{"formula": "reduced-density amorphous InGaZnO4 (ρ = 5.53 g cm⁻³)", "case": "O atom (bonded to 1 Ga and 2 Zn; 3.11 Å from the defect) at interstitial H (charge -1; as H on metal; nearest metals Zn at 1.6 Å, Zn at 1.7 Å, In at 2.3 Å, Ga at 3.3 Å and Zn at 3.5 Å)", "xc": "r2SCAN", "remark": "not checked against measurements; a learned potential made the glass; usually not the lowest form at this charge; without the cell's charged background, about 0.2 eV higher per unit of positive charge; with the core hole its sign may differ", "initial-state chemical shift of the O 1s binding energy from its mean in the defect-free film [eV]": -0.07, "O 1s binding energy shift in the initial-state approximation, relative to the same atom without the defect [eV]": -0.42}
{"formula": "Ta(N(CH3)2)2 on Si-terminated TaSi2(10-12)", "xc": "r2SCAN+rVV10//rev-vdW-DF2", "remark": "the same calculation in rev-vdW-DF2 missed its lab check", "E_f (vs. Ta(s), CH4(g), NH3(g), H2(g)) [eV]": 1.79}
{"formula": "the aqueous cleavage of the Hf-O bond of Hf(OH)3-OHf(OH)3 (a cluster model of HfO2) by OH⁻", "case": "2 further explicit waters, etchant at 1 mol/L, hydrolysis", "xc": "ωB97M-V/SMD//B3LYP-D4", "remark": "this method missed its lab check; the change with temperature is unreliable; the metal has fewer neighbors than in many solids, so may react far more easily than its film; the metal may hold too few waters; ωB97M-V's barriers on metals are below measured ones; forms with a further bridge, which can be much lower, were left out", "Gibbs energy of activation at 80 °C taken as the largest increase from the reactants or any preceding minimum [kJ mol⁻¹]": 58.6, "base-10 logarithm of the per-bond Eyring rate in s⁻¹ at 80 °C and an etchant concentration of 1 mol L⁻¹": 4.2}
{"formula": "β-Si3N4(0001) with a mixed termination of 6.0 OH nm⁻² and 6.0 NH nm⁻²", "case": "etch step (*N)2(*NH)SiF + HCl(g) → (*N)2SiClF···*NH2 (HCl adding across the Si-N back bond (to *NH)), periodic slab with a lateral area of 1.50 nm²", "xc": "HSE06-D3(BJ)//r2SCAN+rVV10", "remark": "r2SCAN+rVV10 missed its lab check on barriers; the surface is metastable, as it has a lower form", "forward barrier from the adsorbed state [eV]": 1.10, "transition-state energy minus the sum of the isolated reactant energies [eV]": 0.84, "reverse barrier from an intermediate [eV]": 0.31, "overall energy barrier (largest rise from any state to a later one) [eV]": 1.10}
{"formula": "the gas-phase dissociative ionization e⁻ + GaBr3(thf) → GaBr3⁺ + THF + 2 e⁻", "case": "thf: tetrahydrofuran", "xc": "ωB97M-V//ωB97X-D3(BJ)", "remark": "not checked against measurements", "thermochemical onset at 0 K [eV]": 11.54}
{"formula": "the aqueous equilibrium [Ga(H2O)6]³⁺ + C2H7NO ⇌ [Ga(C2H7NO)(H2O)4]³⁺ + 2 H2O", "case": "ligand, in any protonation state: ethanolamine", "xc": "r2SCAN-D4/SMD//B3LYP-D4 with 12 explicit outer waters", "remark": "the same calculation in ωB97M-V/SMD missed its lab check; the method's mean absolute error on like measurements is 1.9 log units", "lg K for complex formation at 25 °C": 7.4}
{"formula": "amorphous indium gallium zinc oxide with an atomic ratio of In:Ga:Zn = 4:2:3", "case": "In atom (bonded to 5 O; to 6 O without the defect; 2.87 Å from the defect) at interstitial H (charge -1; as a hydroxyl; nearest metals In at 2.3 Å, Zn at 2.5 Å, In at 2.6 Å, Zn at 2.8 Å and In at 2.9 Å)", "xc": "r2SCAN", "remark": "not checked against measurements; a learned potential made the glass; metals trap two of the electrons, and in HSE06 such forms are almost never as stable as charge +1; includes a lasting rearrangement of the glass; without the cell's charged background, about 0.2 eV higher per unit of positive charge; with the core hole its sign may differ", "initial-state chemical shift of the In 1s binding energy from its mean in the defect-free film [eV]": 0.56, "In 1s binding energy shift in the initial-state approximation, relative to the same atom without the defect [eV]": 0.45}
{"formula": "rhombohedral LiNbO3", "sg": "R3c, #161", "case": "molybdenum substitutional on lithium (MoLi)", "xc": "DD-RSH-CAM", "distance between Mo and its nearest neighbor O in the +2 charge state [Å]": 2.09, "off-centre displacement of the Mo atom at charge +2 [Å]": 0.16, "distance between Mo and its nearest neighbor O in the +1 charge state [Å]": 2.09, "off-centre displacement of the Mo atom at charge +1 [Å]": 0.34, "distance between Mo and its nearest neighbor O in the 0 charge state [Å]": 2.06, "off-centre displacement of the Mo atom at charge 0 [Å]": 0.31}